Formula	Space group	Method	Remark	Enthalpy of formation [eV/atom]	lab value
24R-silicon carbide	-	r²SCAN	doubtful: it includes the strain energy of another functional's geometry	-0.36	SiC (phase not stated): formation enthalpy = -0.325 eV/atom (298 K)
Ta2W2SSe7	P3m1	rev-vdW-DF2	-	-0.72	-